Simulation summary

| formula | case | functional | remark | log10 of the reverse rate constant in s⁻¹ (250 °C) |
|---|---|---|---|---|
| bare W(110) surface | reaction HfI4 → HfI3* + I*, 10 Pa gas pressure, 1.13 nm² cell | transition-state theory on optB88-vdW//r2SCAN+rVV10 | r2SCAN+rVV10 missed its lab check on sticking probabilities; other bonds change too | 10.3 |